Simulation summary

Within r2SCAN, AgBaZn₂ (R3̄m, rhombohedral) is found to have an enthalpy of formation of -0.21 eV per atom.
ordered AlP₀.₂Sb₀.₈ (R3m, rhombohedral) was studied in r2SCAN+SOC, where its hole eff. mass (directional harmonic avg.) equals 0.206 m_e.
θ-Al₂O₃ (external pressure of 4.5 GPa) was studied in HSE06, where its computed VBM–CBM gap equals 6.78 eV. In the lab, Al2O3 (θ, C2/m) at ambient pressure shows a band gap of 7.4 eV.
InPtRhZn (Pmmm, orthorhombic) was studied in PBEsol, where its cell volume per atom equals 15.2 Å^3/atom.